Calculations on vanadium incorporated on the phosphorus sublattice in Ag<sub>3</sub>PS<sub>4</sub> (Pmn2<sub>1</sub>) (substitution level 1/4) with HSE06 yield a substitution energy E<sub>sub</sub> of -1.50 eV.

With r2SCAN, we obtain for bismuth incorporated on the tin sublattice (Bi<sub>Sn</sub>) (site 1 of 2) in strontium calcium tin telluride (SrCaSn<sub>2</sub>Te<sub>4</sub>) (P2/m) (substitution level 1/8) a substitution energy E<sub>sub</sub> of 1.28 eV.

With PBEsol, we obtain for tantalum incorporated on the yttrium sublattice (Ta<sub>Y</sub>) (next to 12 Si) in yttrium rhodium silicide (Y<sub>2</sub>RhSi<sub>3</sub>) (P6<sub>3</sub>/mmc) (substitution level 1/8) a substitution energy E<sub>sub</sub> of 2.47 eV.

With SevenNet-0 (machine-learned potential), we obtain for iron incorporated on the hafnium sublattice (Fe<sub>Hf</sub>) in hafnium silicide (Hf<sub>2</sub>Si) (I4/mcm) (substitution level 1/16) a substitution energy E<sub>sub</sub> of 1.98 eV.

Calculations on lanthanum incorporated on the calcium sublattice (La<sub>Ca</sub>) (9-fold site) in Ca-Cu-Cd compound Ca<sub>5</sub>Cu<sub>2</sub>Cd (Fmmm) (substitution level 1/20) with r2SCAN+SOC (remark: doubtful: it includes the strain energy of another functional's geometry) yield a substitution energy E<sub>sub</sub> of 0.14 eV.

With r2SCAN+D3(BJ), we obtain for sulfur incorporated on the oxygen sublattice (S<sub>O</sub>) (site 5 of 6) in bismuth titanium oxide (Bi<sub>2</sub>Ti<sub>4</sub>O<sub>11</sub>) (P-1) (substitution level 1/22) (remark: doubtful: the cell isn't fully relaxed) a substitution energy E<sub>sub</sub> of 4.17 eV.

With r2SCAN, we obtain for copper incorporated on the nickel sublattice (Cu<sub>Ni</sub>) in Yb-Ni-Cd compound YbNi<sub>4</sub>Cd (F-43m) (substitution level 1/16) (remark: doubtful: it includes the strain energy of another functional's geometry) a substitution energy E<sub>sub</sub> of -0.05 eV.

Calculations on cadmium incorporated on the indium sublattice (Cd<sub>In</sub>) (site 2 of 2) in indium aluminum arsenide (In<sub>7</sub>AlAs<sub>8</sub>) (I-4m2) (substitution level 1/14) with HSE06 (remark: doubtful: it includes the strain energy of another functional's geometry) yield a substitution energy E<sub>sub</sub> of 1.20 eV.

With revTPSS, we obtain for nitrogen incorporated on the arsenic sublattice (N<sub>As</sub>) in SC16 GaAs (substitution level 1/16) (remark: doubtful: it includes the strain energy of another functional's geometry) a substitution energy E<sub>sub</sub> of 0.90 eV.

With r2SCAN, we obtain for lead incorporated on the indium sublattice (Pb<sub>In</sub>) (site 2 of 2) in indium gallium aluminum arsenide (In<sub>3</sub>Ga<sub>2</sub>AlAs<sub>6</sub>) (P2) (substitution level 1/6) (remark: doubtful) a substitution energy E<sub>sub</sub> of 1.42 eV.

With PBEsol, we obtain for nickel incorporated on the cobalt sublattice (Ni<sub>Co</sub>) (12-fold site) in chromium cobalt arsenide (CrCo<sub>5</sub>As) (P4/mmm) (substitution level 1/20) a substitution energy E<sub>sub</sub> of -0.02 eV.

With HSE06, we obtain for iron incorporated on the titanium sublattice (Fe<sub>Ti</sub>) in L12 TiPd<sub>3</sub> (substitution level 1/8) (remark: doubtful) a substitution energy E<sub>sub</sub> of 1.11 eV.

With HSE06, we obtain for lead incorporated on the indium sublattice (Pb<sub>In</sub>) in InSbF<sub>6</sub> (C2/m) (substitution level 1/4) (remark: doubtful: it includes the strain energy of another functional's geometry) a substitution energy E<sub>sub</sub> of 2.45 eV.

Calculations on gallium incorporated on the germanium sublattice (Ga<sub>Ge</sub>) (6-fold site) in nickel germanide (Ni<sub>3</sub>Ge<sub>2</sub>) (P2/c) (substitution level 1/12) with HSE06 yield a substitution energy E<sub>sub</sub> of -0.26 eV.

Calculations on lead incorporated on the cadmium sublattice (Pb<sub>Cd</sub>) in monteponite (CdO) (substitution level 1/16) with r2SCAN-L (remark: doubtful: it includes the strain energy of another functional's geometry) yield a substitution energy E<sub>sub</sub> of 0.50 eV.

Calculations on Hg substituting for Ag in chalcopyrite AgGaS2 (I-42d) (1 in 8) with BEEF-vdW (remark: doubtful: it includes the strain energy of another functional's geometry) yield a substitution energy E<sub>sub</sub> of 1.28 eV.